Calculations on Zr₆FeHg₅ (space group Immm, no. 71) with DFT (r2SCAN) yield an enthalpy of formation of -0.14 eV/atom.
With DFT (r2SCAN), we obtain for AgPd₃Au₂Sn₈ (space group Pm, no. 6) an enthalpy of formation of -0.24 eV/atom.
Calculations on LuZnGe (space group P6₃/mmc, no. 194) with OFR2 (remark: doubtful: it relaxed to a cell whose proportions differ from the given one's by over 8%) yield an enthalpy of formation of -0.58 eV/atom.
With r2SCAN-L, we obtain for LaN₂ (space group Fm-3m, no. 225) an enthalpy of formation of 0.25 eV/atom.
With MACE-MPA-0 (machine-learned potential), we obtain for LaNi₄Si (space group Cmmm, no. 65) an enthalpy of formation of -0.54 eV/atom.
With BEEF-vdW, we obtain for Cu₂CdSnTe₄ (space group Aem2, no. 39) an enthalpy of formation of -0.17 eV/atom.
Calculations on CuSiNS (space group R3m, no. 160) with DFT (PBEsol) yield an enthalpy of formation of 0.48 eV/atom.
Calculations on Hf₃ZrC₂S₂ (space group P-6m2, no. 187) (ordering with P-6m2 symmetry, 15% of pairs unlike) with DFT (PBEsol) yield an enthalpy of formation of -1.47 eV/atom.
Calculations on K₃NbO₈ (space group I-42m, no. 121) with DFT (PBEsol) yield an enthalpy of formation of -1.46 eV/atom.
Calculations on W₃MoSe₄Te₄ (space group Cm, no. 8) with rev-vdW-DF2 yield an enthalpy of formation of -0.33 eV/atom.
With vdW-DF-C09, we obtain for TiRu₆Al (space group Pmm2, no. 25) an enthalpy of formation of -0.18 eV/atom.
Calculations on CdHg₂ZnTe₄ (space group I-4, no. 82) with SOGGA yield an enthalpy of formation of -0.23 eV/atom.